crystal & space group & system & functional & ionisation energy [eV] \\
\hline
Ge2Si10H3 & - & sheet, with Cl for the outermost H & HSE06 & 6.15 \\
In3BAs2Sb2 & Cm & (010) surface, 4.2 Å film & HISS+SOC & 5.55 \\